Ge dangling bond backed by Ge_2O, with added NH2, in the interface region of Al2O3 on a Ge(001) substrate, top interface Al2O3/Ge(001), no. 1, 0.8 Å on the Ge side by hybrid DFT (HSE06) (remark: one site in one model; the site was built around H, so may be tight; a lower structure may be missing; the passivant also bonds to other atoms; not checked against measurements) → binding energy (positive if bound) relative to a free NH2 radical, charge 0 before and after 3.46 eV, E_b (positive = bound) vs. free NH2 radical, E_F = E_VBM of Ge 3.46 eV, energy released on binding a free NH2 radical, Fermi level at the middle of the Ge band gap 3.23 eV, energy released on binding a free NH2 radical, Fermi level at the conduction band minimum of Ge 2.89 eV
As dangling bond (backed by two Ga and one Al) with added NH2 near the interface of Al2O3 on As-terminated GaAs(001), bottom As-terminated (001) GaAs/Al2O3 interface #2, site 1.0 Å into GaAs by hybrid DFT (HSE06) (remark: one site in one model; the site was built around H, so may be tight; a lower structure may be missing; the passivant also bonds to other atoms; includes a wider rearrangement of the stack; not checked against measurements) → binding energy (positive if bound) relative to a free NH2 radical, charge +1 before and after 0.14 eV
Ge dangling bond (backed by two Si and one Ge) with added NH2 near the interface of SiO2 on relaxed Si0.5Ge0.5(001), 0.9 Å from interface 1 on the Si0.5Ge0.5 side by DFT (r2SCAN) (remark: one site in one model; the site was built around H, so may be tight; a lower structure may be missing; not checked against measurements) → binding energy (positive if bound) relative to a free NH2 radical, charge 0 before and after 3.16 eV, energy released on binding a free NH2 radical, E_F at the VBM of Si0.5Ge0.5 3.16 eV, E_bind (gas-phase NH2 radical reference, >0 = bound), E_F at midgap of Si0.5Ge0.5 2.95 eV, binding energy relative to the gas-phase NH2 radical (positive when bound), Fermi energy at the CBM of Si0.5Ge0.5 2.65 eV